Simulation summary

| crystal | symmetry | system | functional | result |
|---|---|---|---|---|
| ZrSn3Si4S2O14 | Pm | - | LDA | atomic volume 12.3 Å³/atom |
| Sr2CuO3 | Immm | (100) surface, 5.3 Å film | PET-OMat-S (machine-learned potential) | γ_surf 1.42 J/m2 |